Task: estimate the LDA result for Ni₂SiTeY₂ (R3m, no. 160).
Answer: cell volume per atom 19 Å³/atom

Task: estimate the GFN1-xTB (tight binding) result for luzonite-type In₀.₂₅Ga₀.₇₅As.
Answer: cell volume per atom 24 Å³/atom

Task: estimate the GGA-PBE result for SnTiSiO6 (P1).
Answer: cell volume per atom 17 Å³/atom

Task: estimate the GGA-PBEsol result for CK₆Se (C2/m, no. 12) (remark: doubtful).
Answer: cell volume per atom 43 Å³/atom

Task: estimate the MACE-MPA-0+D3(BJ) (machine-learned potential) result for BaO₉Sr₂Ti₂Zr (P3̄m1, no. 164).
Answer: cell volume per atom 13 Å³/atom

Task: estimate the MACE-MPA-0+D3(BJ) (machine-learned potential) result for 3R-MoSSe (R3m, no. 160).
Answer: cell volume per atom 19 Å³/atom

Task: estimate the GGA-PBEsol result for HfO₄Sn (I4₁md, no. 109).
Answer: cell volume per atom 12 Å³/atom

Q: What does PET-MAD-S 1.6 (machine-learned potential) give for ordered Zr₀.₅Ti₀.₅N (P6̄m2, no. 187)?
A: The cell volume per atom is 11 Å³/atom.